1. near-interface Si dangling bond (N3 backbonds) + SH, Si3N4 on polar GaN, 1.0 Å into the amorphous Si3N4 from interface 2, the N face, (000-1), of GaN against Si3N4: HISS (remark: one site in one model; shallow levels aren't counted; a lower structure may be missing; the passivant also bonds to other atoms; the passivant doesn't stay bonded at the defect; the defect moves or rebonds away from this site; a nearby site is lower; a lower state of another sort isn't counted) stable charge state at the VBM of GaN 4 e, equilibrium charge state with E_F at the conduction band edge of GaN 0.00 e